Computed values

the gas-phase abstraction Zr(N(CH3)2)4 + CH3 → Zr(CH3NCH2)(N(CH3)2)3 + CH4; r2SCAN-D4//ωB97X-D3(BJ) (remark: the same calculation in ωB97M-V missed its lab check on transition metals' reaction enthalpies); heat of reaction ΔH at 298 K: -68.4 kJ mol⁻¹
protolytic elimination of HCl from NbCl₅ + PH₃ to form Nb(PH₂)Cl₄ in the gas phase; ωB97M-V//ωB97X-D3(BJ) (remark: this method missed its lab check on transition metals' reaction enthalpies); heat of reaction ΔH at 298 K: 63.2 kJ mol⁻¹; molar Gibbs energy change on reaction at 100 °C and a pressure of 1 bar: 61.4 kJ mol⁻¹; molar Gibbs energy change on reaction at 200 °C and a pressure of 1 bar: 60.5 kJ mol⁻¹; molar Gibbs energy change on reaction at 300 °C and a pressure of 1 bar: 59.4 kJ mol⁻¹; molar Gibbs energy change on reaction at 400 °C and a pressure of 1 bar: 58.1 kJ mol⁻¹
protolytic elimination of HBr from NbBr₅ + H₂O₂ to form Nb(OOH)Br₄ in the gas phase; r2SCAN-D4//ωB97X-D3(BJ) (remark: the same calculation in ωB97M-V missed its lab check on transition metals' reaction enthalpies); heat of reaction ΔH at 298 K: -35.0 kJ mol⁻¹
gas-phase oxidative addition of PH₃ to the cyclooctadiene complex Pt(CH₃)₂(cod), yielding PtH(CH₃)₂(PH₂)(cod), cod: 1,5-cyclooctadiene; ωB97M-V//ωB97X-D3(BJ) (remark: this method missed its lab check on transition metals' reaction enthalpies; a species has a lower, rearranged form; the path may end in a higher isomer of the product); heat of reaction ΔH at 298 K: 42.5 kJ mol⁻¹; molar Gibbs energy change on reaction at 100 °C and a pressure of 1 bar: 104.1 kJ mol⁻¹; molar Gibbs energy change on reaction at 200 °C and a pressure of 1 bar: 120.7 kJ mol⁻¹; molar Gibbs energy change on reaction at 300 °C and a pressure of 1 bar: 137.1 kJ mol⁻¹; molar Gibbs energy change on reaction at 400 °C and a pressure of 1 bar: 153.4 kJ mol⁻¹
protolytic elimination of H₂ from SiH₂Cl₂ + PH₃ to form PH₂SiHCl₂ in the gas phase; ωB97M-V//ωB97X-D3(BJ); heat of reaction ΔH at 298 K: -8.8 kJ mol⁻¹; molar Gibbs energy change on reaction at 100 °C and a pressure of 1 bar: 0.0 kJ mol⁻¹; molar Gibbs energy change on reaction at 200 °C and a pressure of 1 bar: 1.9 kJ mol⁻¹; molar Gibbs energy change on reaction at 300 °C and a pressure of 1 bar: 3.3 kJ mol⁻¹; molar Gibbs energy change on reaction at 400 °C and a pressure of 1 bar: 4.5 kJ mol⁻¹
gas-phase metathesis RhCl₃ + Al(N(CH₃)₂)3 → Rh(N(CH₃)₂)Cl₂ + Al(N(CH₃)₂)2Cl; PBE0-D3(BJ)//ωB97X-D3(BJ) (remark: not checked against measurements; a ground state's spin is unsure); heat of reaction ΔH at 298 K: -137.8 kJ mol⁻¹
gas-phase reaction between Hf(CH₃O)₄ and NH₂ yielding Hf(CH₃O)₃(HCHO) and NH₃ by abstraction; ωB97M-V//ωB97X-D3(BJ) (remark: this method missed its lab check on transition metals' reaction enthalpies); heat of reaction ΔH at 298 K: -54.9 kJ mol⁻¹; molar Gibbs energy change on reaction at 100 °C and a pressure of 1 bar: -68.2 kJ mol⁻¹; molar Gibbs energy change on reaction at 200 °C and a pressure of 1 bar: -72.1 kJ mol⁻¹; molar Gibbs energy change on reaction at 300 °C and a pressure of 1 bar: -76.1 kJ mol⁻¹; molar Gibbs energy change on reaction at 400 °C and a pressure of 1 bar: -80.2 kJ mol⁻¹
gas-phase oxygen transfer Mo(EtCp)2 + N2O → MoO(EtCp)2 + N2; PBE0-D3(BJ)//ωB97X-D3(BJ) (remark: the same calculation in ωB97M-V missed its lab check on transition metals' reaction enthalpies); heat of reaction ΔH at 298 K: -308.6 kJ mol⁻¹